Simulation summary

TiOs2Pb [Fm-3m]
functional: DFT (r2SCAN)
atomic volume: 16.2 Å^3/atom

La3Y3Au4Zn2 [I4/mmm]
functional: r²SCAN+SOC
atomic volume: 24.8 Å^3/atom

ordered MgSe0.5Te0.5 [I-42d]
functional: PET-OMat-S+D3(BJ) (machine-learned potential)
atomic volume: 29.2 Å^3/atom

Pd3Au [I4/mmm]
functional: DFT (PBEsol)
atomic volume: 15.1 Å^3/atom

ordered Hf0.75Zr0.25O2 [P-4m2], (100) biaxial strain, ε = -1.5%
functional: TM
atomic volume: 10.9 Å^3/atom

Rh5CuAl4 [P4/mmm]
functional: PET-OMat-S (machine-learned potential)
atomic volume: 13.4 Å^3/atom

Y2PtCd [Fm-3m]
functional: PET-OMAD-S (machine-learned potential)
atomic volume: 22.2 Å^3/atom

MgTiIrGa [F-43m]
functional: hybrid DFT (HSE06)
atomic volume: 14.8 Å^3/atom

MgZnS2 [R3m], -1.5% biaxial strain in the (0001) plane
functional: AM05
atomic volume: 20.6 Å^3/atom

Mo2O3 [R-3c]
functional: hybrid DFT (HSE06)
atomic volume: 10.2 Å^3/atom

Rh3Pd2PtO6 [C2/m]
functional: MACE-MPA-0 (machine-learned potential)
atomic volume: 12.6 Å^3/atom

C6N6O3 [P63/m], at 4 GPa
functional: MACE-MPA-0+D3(BJ) (machine-learned potential)
atomic volume: 11.6 Å^3/atom

GaGe2Bi [I-42d]
functional: DFT (PBEsol)
atomic volume: 27.3 Å^3/atom

Ag2HgGeS2Te2 [C2]
functional: optPBE-vdW
atomic volume: 28.3 Å^3/atom

ordered W0.75Mo0.25Ta2 [Immm], P = 4 GPa
functional: PET-OMAD-S (machine-learned potential)
atomic volume: 16.5 Å^3/atom

Hf2ZrGa3 [Cmmm]
functional: hybrid DFT (HSE06)
atomic volume: 18.4 Å^3/atom